Calculated properties

- ordered K0.5Na0.5CuBr2 [I222, orthorhombic]: r2SCAN computed minimum direct band gap 2.904 eV
- zinc-blende AlP [F-43m], +3% biaxial strain in the (111) plane, other dimensions held: PBEsol computed minimum direct band gap 2.482 eV [expt.: unstrained AlP (F-43m): smallest direct gap = 3.6 eV (298 K)]